## monoclinic Mn2RhIr6 (C2/m)
r2SCAN meta-GGA results
second-order elastic constant C44: 208 GPa
second-order elastic constant C55: 203 GPa
second-order elastic constant C66: 186 GPa
second-order elastic constant C15: 10.7 GPa
second-order elastic constant C25: 12.5 GPa
second-order elastic constant C35: -7.8 GPa

## monoclinic Zr4Pd3Au (Pm)
r2SCAN meta-GGA results
second-order elastic constant C46: 1.9 GPa